Simulation summary

| formula | system | method | remark | initial-state In 1s core-level shift (CLS) from the mean In binding energy in the defect-free film [eV] | initial-state ΔBE(In 1s) vs. the same atom without the defect [eV] |
|---|---|---|---|---|---|
| amorphous phase of In-Ga-Zn-O with 10:1:1 cation stoichiometry | In atom (bonded to 5 O; 3.88 Å from the defect) at interstitial H (charge -1; as H on metal; nearest metals In at 1.9 Å, In at 2.3 Å, In at 2.9 Å, Ga at 3.1 Å and Ga at 3.4 Å) | r2SCAN | not checked against measurements; a learned potential made the glass; usually not the lowest form at this charge; without the cell's charged background, about 0.2 eV higher per unit of positive charge; with the core hole its sign may differ | 0.47 | 0.03 |
| amorphous phase of In-Ga-Zn-O with 4:2:3 cation stoichiometry | In atom (bonded to 5 O and 1 H; to 5 O without the defect; 1.98 Å from the defect) at an O vacancy holding one H (charge -1; as H on metal; the missing O was bonded to 2 In and 1 Zn; nearest metals In at 1.7 Å, In at 2.1 Å, Zn at 2.1 Å, In at 3.4 Å and In at 3.5 Å) | r2SCAN | not checked against measurements; a learned potential made the glass; metals trap two of the electrons, and in HSE06 such forms are almost never as stable as charge +1; without the cell's charged background, about 0.2 eV higher per unit of positive charge; with the core hole its sign may differ | -0.03 | 0.07 |